According to DFT-r2SCAN, skippenite (Bi₂TeSe₂) (R-3m, No. 166) has a shear modulus of 14 GPa and a Young's modulus of 34 GPa.
At the r2SCAN+rVV10 level, Cd₄PTe₂I (Pmn2₁, No. 31) (temperature: 300) shows a lattice thermal conductivity along c at 300 K by the Boltzmann equation in r2SCAN of 1.14 W/(m K).
At the r2SCAN0 level, CH₂O₂F₂·HF (P-1, No. 2) shows a calculated least direct gap of 10.81 eV, a density of 1.97 g/cm³ and an energy above competing phases of 63 meV/atom.
According to r2SCAN+rVV10, TaNb₂Te (P4/nmm, No. 129) has a density of 9.91 g/cm³, an energy above competing phases of 8 meV/atom, a cohesive energy of 6.30 eV/atom and a states at Fermi level of 0.76 per eV per atom.